alpha-OSn, complex formed by yttrium substituting for tin and yttrium substituting for tin by r²SCAN => pair binding energy (energy released on pairing) for Y_Sn[+1] + Y_Sn[+1] → (Y_Sn–Y_Sn)[+2] 0.14 eV
zinc-blende InP (F-43m), Mg on In's site next to interstitial H by r²SCAN => pair binding energy (energy released on pairing) for Mg_In[-1] + H_i[+1] → (Mg_In–H_i)[0] 0.63 eV
β-Ga2O3 (C2/m), complex formed by beryllium substituting for gallium and beryllium substituting for gallium by PBE0 => pair binding energy (energy released on pairing) for Be_Ga[0] + Be_Ga[0] → (Be_Ga–Be_Ga)[0] 0.05 eV, pair binding energy (energy released on pairing) for Be_Ga[-1] + Be_Ga[0] → (Be_Ga–Be_Ga)[-1] 0.09 eV, pair binding energy (energy released on pairing) for Be_Ga[-1] + Be_Ga[-1] → (Be_Ga–Be_Ga)[-2] -0.31 eV
diamond-cubic Ge, complex formed by substitutional antimony and substitutional antimony by HSE => pair binding energy (energy released on pairing) for Fermi energy at the valence band edge -0.43 eV, pair binding energy (energy released on pairing) for Fermi energy at mid-gap -0.43 eV, pair binding energy (energy released on pairing) for Fermi energy at the conduction band edge -0.21 eV, pair binding energy (energy released on pairing) for neutral pair from neutral constituents -0.21 eV
4H-CSi, complex formed by aluminum substituting for silicon and a silicon vacancy defect by HSE (remark: Al_Si–v_Si(0) can rearrange into a lower defect; Al_Si–v_Si can rearrange into a lower defect; v_Si can rearrange into a lower defect) => pair binding energy (energy released on pairing) for Fermi energy at the valence band edge 0.35 eV, pair binding energy (energy released on pairing) for neutral pair from neutral constituents 0.35 eV
hafnon (HfO4Si), complex formed by nitrogen substituting for oxygen and phosphorus substituting for silicon by r²SCAN (remark: N_O–P_Si(+5) may not be converged) => pair binding energy (energy released on pairing) for N_O[+4] + P_Si[+1] → (N_O–P_Si)[+5] -0.62 eV
monoclinic HfO2 (P21/c), complex formed by indium substituting for hafnium and silicon substituting for hafnium by PBE0 => pair binding energy (energy released on pairing) for In_Hf[-1] + Si_Hf[+1] → (In_Hf–Si_Hf)[0] 0.77 eV, pair binding energy (energy released on pairing) for In_Hf[-1] + Si_Hf[0] → (In_Hf–Si_Hf)[-1] 0.35 eV
HfZrO4 (Pc), F on O's site next to W on Hf's site, an ordered alloy by HSE => pair binding energy (energy released on pairing) for Fermi level at the host's own trapped hole's level -0.41 eV, pair binding energy (energy released on pairing) for Fermi energy at mid-gap -0.41 eV, pair binding energy (energy released on pairing) for neutral pair from neutral constituents 0.85 eV
Si-I, complex formed by substitutional sulfur and interstitial fluorine by r²SCAN => pair binding energy (energy released on pairing) for S_Si[0] + F_i[+1] → (S_Si–F_i)[+1] 1.75 eV, pair binding energy (energy released on pairing) for S_Si[+1] + F_i[-1] → (S_Si–F_i)[0] 1.53 eV
wurtzite GaN (P63mc), Sc on Ga's site next to interstitial Ga by r²SCAN (remark: Sc_Ga–Ga_i(+3) has rearranged away from the named sites) => pair binding energy (energy released on pairing) for Sc_Ga[0] + Ga_i[+3] → (Sc_Ga–Ga_i)[+3] 1.39 eV
monoclinic O2Zr (P21/c), complex formed by lanthanum substituting for zirconium and lanthanum substituting for zirconium by r²SCAN (remark: the host may rearrange around La_Zr–La_Zr(+2); the host may rearrange around La_Zr(+1)) => pair binding energy (energy released on pairing) for La_Zr[+1] + La_Zr[+1] → (La_Zr–La_Zr)[+2] 0.13 eV
beta-Si3N4 (P63/m), C on Si's site next to a vacancy of Si by HSE (remark: some electrons of C_Si–v_Si(-6) may be the host's own; C_Si–v_Si(-6) may not be converged; C_Si–v_Si can rearrange into a lower defect; C_Si(-4) can rearrange into a lower defect; some electrons of C_Si(-4) may be the host's own; C_Si(-4) may not be converged; v_Si(-4) may not be converged; v_Si can rearrange into a lower defect) => pair binding energy (energy released on pairing) for Fermi energy at the conduction band edge -1.94 eV